{"formula": "BN", "sg": "F-43m, #216", "case": "Co(B), spin-3/2 center with charge -1 and near-Td symmetry", "xc": "HSE06", "total boron spin population [electrons]": 0.10, "total cobalt spin population [electrons]": 2.42, "total nitrogen spin population [electrons]": 0.48}